First-principles data

(11-20) GaAl4As5 surface (#160), 8.1 Å film; DFT-LDA; ionisation energy: 5.35 eV
WMo2S6 (#8), 2D sheet, 2 layers; GGA-PBE (remark: doubtful); ionisation energy: 5.40 eV
WMoSeTe3 (#11), 2D sheet, 2 layers; optB88-vdW; ionisation energy: 5.18 eV
(1 1 0) Mg2SnZnO4 surface (#107), 4.3 Å film; GGA-PBE; ionisation energy: 4.54 eV
(1 0 0) CdZn4Se5 surface (#119), 6.2 Å film; GGA-PBEsol; ionisation energy: 5.70 eV
SnGeS4 (P2/m), sheet, 1 layer; r2SCAN+rVV10; ionisation energy: 6.80 eV
(1 1 0) Rb4HCl3 surface (#123), 12.9 Å film; GGA-PBEsol; ionisation energy: 3.93 eV
CuAlI4 (#12), 2D sheet, 3 layers; GGA-PBE; ionisation energy: 4.28 eV
Mg6SiGe2 (Immm), (001) surface, 20.2 Å film; GGA-PBEsol; ionisation energy: 3.95 eV
(1 0 0) AgCuS surface (#63), 7.8 Å film; GGA-PBEsol; ionisation energy: 5.54 eV
(11-20) GaTaC2 surface (#160), 3.4 Å film; GGA-PBEsol; ionisation energy: 4.23 eV
Al2GaP2As (Imm2), (010) surface, 17.6 Å film; HSE06@PBE; ionisation energy: 5.73 eV
(1 0 0) ZrSiO4 surface (#119), 3.7 Å film; GGA-PBEsol; ionisation energy: 7.37 eV
Bi2Sb4Se3Te6, 2D sheet; PBE+D3(BJ); ionisation energy: 5.13 eV
(11-20) Mg5S4Se surface (#160), 6.0 Å film; GGA-PBEsol; ionisation energy: 5.98 eV
(0 1 0) GeSiO4 surface (#65), 12.4 Å film; r²SCAN; ionisation energy: 8.17 eV
(10-10) α-GaN surface, 8.3 Å film; HSE06@PBE; ionisation energy: 6.54 eV [experiment: GaN (P63mc): ionisation energy 7.5 eV (p-type; sum of electron affinity and band gap)]
(1 1 0) Na2BrCl surface (#123), 5.8 Å film; PBE+D3; ionisation energy: 6.85 eV
Sr3GaN3 (P63/m), (0001) surface, 8.1 Å film; GGA-PBE; ionisation energy: 3.39 eV
InAl2AsSb2 (Cm), (010) surface, 4.4 Å film; r²SCAN; ionisation energy: 5.38 eV
BAlSb2 (R3m), (11-20) surface, 4.0 Å film; DFT-LDA; ionisation energy: 5.34 eV
(1 0 0) Sc3InN4 surface (#139), 6.8 Å film; GGA-PBEsol; ionisation energy: 4.03 eV
(1 1 0) CaCl2 surface (#225), 11.7 Å film; HSEsol; ionisation energy: 7.10 eV
(10-10) wurtzite InSb surface, 15.9 Å film; HSE06+D3(BJ); ionisation energy: 4.86 eV [experiment: InSb (F-43m): ionisation energy 4.77 eV (photothreshold)]
stishovite (SiO2) (P42/mnm), (001) surface, 5.4 Å film; GGA-PBE; ionisation energy: 7.86 eV [experiment: SiO2 (amorphous): ionisation energy 9.4 eV]
SnSb2Te4 (R-3m), sheet, 1 layer; HSE; ionisation energy: 5.02 eV
ScInN2 (R-3m), (11-20) surface, 6.5 Å film; GGA-PBE; ionisation energy: 4.05 eV
(11-20) Mg2PBr surface (#160), 16.9 Å film; SCAN; ionisation energy: 5.27 eV
Ga3Te2Se, sheet; GGA-PBEsol (remark: doubtful); ionisation energy: 5.09 eV
(11-20) Al2AsSb surface (#160), 8.4 Å film; DFT-LDA; ionisation energy: 5.12 eV
(1 1 0) Al2PAs surface (#31), 6.8 Å film; PW91; ionisation energy: 5.61 eV
(1 1 0) zinc-blende SiGe surface, 9.8 Å film, hydrogen-capped; rSCAN; ionisation energy: 4.70 eV